With transition-state theory on optB88-vdW//r²SCAN+rVV10, we obtain for TiCl4 adsorbed on a full inhibitor layer of bis(dimethylamino)dimethylsilane (bound by SiMe2(NMe2)2 + H* → SiC4H12N* + C2H7N; 2.1 per nm²) on non-crystalline SiO2 with 4.1 surface OH groups per square nanometer (1.45 nm² of surface per supercell) (remark: not checked against measurements; one patch of a glass that a learned potential made; the slab has a lower form; with estimated vibrations) an Arrhenius E_des for intact molecular desorption at 250 °C of 0.61 eV, a log10[k_des,mol (s⁻¹)] at 150 °C of 10.1, a log10[k_des,mol (s⁻¹)] at 250 °C of 11.5 and a log10[k_des,mol (s⁻¹)] at 350 °C of 12.5.
Calculations on MoOF4 adsorbed on a full inhibitor layer of acetic acid (bound by AcOH + NH2* → C2H3O2* + NH3; 4.3 per nm²), less one molecule per cell, on a-Si3N4 with 4.3 NH2/nm² and 4.3 NH/nm² (1.16 nm² of surface per supercell) with transition-state theory on rev-vdW-DF2//r²SCAN+rVV10 (remark: not checked against measurements; one patch of a glass that a learned potential made; the slab has a lower form; with estimated vibrations) yield an Arrhenius E_des for intact molecular desorption at 400 °C of 1.02 eV, a log10[k_des,mol (s⁻¹)] at 250 °C of 7.1, a log10[k_des,mol (s⁻¹)] at 400 °C of 9.3 and a log10[k_des,mol (s⁻¹)] at 550 °C of 10.7.
With transition-state theory on rev-vdW-DF2//r²SCAN+rVV10, we obtain for MoCl5 adsorbed on a full inhibitor layer of butyltrihydroxysilane (bound by Si(nBu)(OH)3 → SiC4H11O3* + ½ H2; 5.4 per nm²), less one molecule per cell, on bare W(110) (1.48 nm² cell) (remark: not checked against measurements; each molecule is taken to wait as the bound ion; the adsorbed precursor is ionized, so this holds only at about one per cell; the reference layer relaxed to a lower form; with estimated vibrations) an Arrhenius E_des for intact molecular desorption at 400 °C of 1.94 eV, a log10[k_des,mol (s⁻¹)] at 250 °C of -1.9, a log10[k_des,mol (s⁻¹)] at 400 °C of 2.3 and a log10[k_des,mol (s⁻¹)] at 550 °C of 4.9.
With transition-state theory on r²SCAN+rVV10, we obtain for tetrakis(dimethylamido)molybdenum adsorbed on a full inhibitor layer of acetylacetone (enol) (bound by Hacac + OH* → C5H7O2* + H2O; 3.6 per nm²), less one molecule per cell, on non-crystalline Al2O3 with 7.2 surface OH groups per square nanometer (1.11 nm² of surface per supercell) (remark: not checked against measurements; one patch of a glass that a learned potential made; the slab has a lower form; with estimated vibrations) an Arrhenius E_des for intact molecular desorption at 250 °C of 0.65 eV, a log10 of the frequency factor for molecular desorption in s⁻¹ at 250 °C of 18.6, a log10[k_des,mol (s⁻¹)] at 150 °C of 10.9 and a log10[k_des,mol (s⁻¹)] at 250 °C of 12.4.
Calculations on HfCl4 adsorbed on a full inhibitor layer of 1-hexyne (bound by BuCCH → C6H9* + ½ H2; 6.1 per nm²), less one molecule per cell, on Cu(111) (clean surface) (1.48 nm² of surface per supercell) with transition-state theory on r²SCAN+rVV10 (remark: not checked against measurements; the adsorbed precursor has a lower state, perhaps behind a barrier; with estimated vibrations) yield an Arrhenius E_des for intact molecular desorption at 250 °C of 0.43 eV, a log10 of the frequency factor for molecular desorption in s⁻¹ at 250 °C of 16.5, a log10[k_des,mol (s⁻¹)] at 150 °C of 11.3, a log10[k_des,mol (s⁻¹)] at 250 °C of 12.3 and a log10[k_des,mol (s⁻¹)] at 350 °C of 12.9.
With transition-state theory on rev-vdW-DF2//r²SCAN+rVV10, we obtain for WF6 adsorbed on Mo(110) (clean surface) (1.12 nm² of surface per supercell) (remark: this method missed its lab check on desorption; the adsorbed molecule has a nearly broken bond) an Arrhenius E_des for intact molecular desorption at 250 °C of 2.15 eV, a log10[k_des,mol (s⁻¹)] at 150 °C of -9.1, a log10[k_des,mol (s⁻¹)] at 250 °C of -4.2, a log10[k_des,mol (s⁻¹)] at 350 °C of -0.9 and a log10[k_des,mol (s⁻¹)] at 450 °C of 1.5.
With transition-state theory on r²SCAN+rVV10, we obtain for (2,4-dimethylpentadienyl)(ethylcyclopentadienyl)ruthenium adsorbed on a full inhibitor layer of acetylacetone (enol) (bound by Hacac → C5H7O2* + ½ H2; 2.5 per nm²), less one molecule per cell, on Ru(0001) (clean surface) (1.57 nm² of surface per supercell) (remark: not checked against measurements; with estimated vibrations) an Arrhenius E_des for intact molecular desorption at 250 °C of 0.97 eV, a log10 of the frequency factor for molecular desorption in s⁻¹ at 250 °C of 18.9, a log10[k_des,mol (s⁻¹)] at 150 °C of 7.3, a log10[k_des,mol (s⁻¹)] at 250 °C of 9.5 and a log10[k_des,mol (s⁻¹)] at 350 °C of 11.0.
Calculations on bis(ethylcyclopentadienyl)ruthenium adsorbed on a full inhibitor layer of butylamine (bound by BuNH2 → C4H10N* + ½ H2; 5.6 per nm²), less one molecule per cell, on bare TiN(100) slab (1.78 nm² of surface per supercell) with transition-state theory on optB88-vdW//r²SCAN+rVV10 (remark: not checked against measurements; with estimated vibrations) yield an Arrhenius E_des for intact molecular desorption at 250 °C of 1.02 eV, a log10[k_des,mol (s⁻¹)] at 150 °C of 6.0, a log10[k_des,mol (s⁻¹)] at 250 °C of 8.4 and a log10[k_des,mol (s⁻¹)] at 350 °C of 10.0.
Calculations on butylamine adsorbed on non-crystalline HfO2 with 6.7 surface OH groups per square nanometer (1.19 nm² of surface per supercell) with transition-state theory on ωB97M-V//r²SCAN+rVV10 (remark: not checked against measurements; one patch of a glass that a learned potential made) yield an Arrhenius E_des for intact molecular desorption at 250 °C of 1.45 eV, a log10[k_des,mol (s⁻¹)] at 150 °C of 1.0, a log10[k_des,mol (s⁻¹)] at 250 °C of 4.3, a log10[k_des,mol (s⁻¹)] at 350 °C of 6.5 and a log10[k_des,mol (s⁻¹)] at 450 °C of 8.1.